First-principles data

compound; symmetry; case; method; result; experimental value
Zr4Si3Ge5; Cm; -; r²SCAN; "density of electronic states g(E) within roughly 0.4 eV on either side of the Fermi level 0.289 states/eV per atom; ω_max(Γ) of the simulation cell 364.4 1/cm; energy of mixing ΔE_mix (reference states: ZrSi₂ and ZrGe₂, both in space group Cmcm) 14.48 meV atom⁻¹"; -
CoB; Pnma; -3% isotropic strain within the (010) plane; TM; "density of electronic states g(E) within roughly 0.2 eV on either side of the Fermi level 0.165 states/eV per atom; strain energy E_s 24.50 meV atom⁻¹; average of the two in-plane principal stresses (tension taken as positive) -18.07 GPa"; -
beta-MoGe₂; -; -; MS2; computed bandgap 0.00 eV; MoGe2 (phase not stated): band gap = 0 eV (metallic, no gap)
LiAgGa2S4; I-42m; -; SevenNet-l3i5 (machine-learned potential); lowest ω_opt(Γ) (< 0 if imaginary) 62.15 1/cm; -